Simulation summary

Crystal & Symmetry & Functional & Result \\
\hline
dysprosium tantalate (DyTaO$_4$) & P2/c & r2SCAN & ρ 9.24 g/cc; E$_{compound}$ − E$_{competing}$ phases -71 meV/atom \\
ordered Hg$_{0.5}$Zn$_{0.5}$Te & P-4m2 & r2SCAN+rVV10 & ρ 6.92 g/cc; E$_{compound}$ − E$_{competing}$ phases 11 meV/atom; atomisation energy per atom 2.19 eV per atom \\
PbCdF$_6$ & R-3 & r2SCAN & ρ 5.76 g/cc; E$_{compound}$ − E$_{competing}$ phases -21 meV/atom; atomisation energy per atom 3.35 eV per atom \\
CaHSeI & C2/m & r2SCAN+rVV10 & ρ 3.55 g/cc; atomisation energy per atom 3.42 eV per atom \\
RbSnBr3 & Pmc21 & r2SCAN+rVV10 & ρ 4.00 g/cc; E$_{compound}$ − E$_{competing}$ phases 38 meV/atom; atomisation energy per atom 3.05 eV per atom \\
La2Si6O15 & R-3c & r2SCAN & ρ 3.64 g/cc; atomisation energy per atom 6.63 eV per atom \\
Ca$_2$SBr$_2$ & P-3m1 & r2SCAN+rVV10 & ρ 3.21 g/cc; E$_{compound}$ − E$_{competing}$ phases 9 meV/atom; atomisation energy per atom 4.46 eV per atom \\
Tl2AcAuTe3 & R3m & r2SCAN+rVV10 & ρ 8.21 g/cc; E$_{compound}$ − E$_{competing}$ phases 37 meV/atom; atomisation energy per atom 3.67 eV per atom \\
SrLa4Ti4O15 & P-3c1 & PBEsol & ρ 6.20 g/cc \\
SrPt3Be2 & P6/mmm & PBEsol & ρ 12.50 g/cc; electronic density of states at the Fermi level N(E$_F$) 0.30 per eV per atom \\
Tl$_4$MoO$_5$ & C2 & r2SCAN & ρ 8.66 g/cc; E$_{compound}$ − E$_{competing}$ phases 38 meV/atom; atomisation energy per atom 4.15 eV per atom \\
ThBe$_2$Ge$_2$ & I4/mmm & r2SCAN & ρ 7.89 g/cc; E$_{compound}$ − E$_{competing}$ phases 88 meV/atom; atomisation energy per atom 4.60 eV per atom; electronic density of states at the Fermi level N(E$_F$) 0.25 per eV per atom \\
cesium hexafluorohafnate (Cs$_2$HfF$_6$) & P-3m1 & r2SCAN+rVV10 & ρ 5.48 g/cc; E$_{compound}$ − E$_{competing}$ phases -40 meV/atom; atomisation energy per atom 5.27 eV per atom \\
CdInGaSe$_4$ & I-4 & r2SCAN+rVV10 & ρ 5.44 g/cc; E$_{compound}$ − E$_{competing}$ phases 6 meV/atom; atomisation energy per atom 3.26 eV per atom \\
CaLuO(BO$_3$) & P2$_1$/m & r2SCAN & ρ 5.43 g/cc; E$_{compound}$ − E$_{competing}$ phases 74 meV/atom; atomisation energy per atom 6.72 eV per atom \\
LiPtBe$_2$ & Fm-3m & PBE & ρ 8.52 g/cc; E$_{compound}$ − E$_{competing}$ phases 0 meV/atom; atomisation energy per atom 4.16 eV per atom; electronic density of states at the Fermi level N(E$_F$) 0.31 per eV per atom \\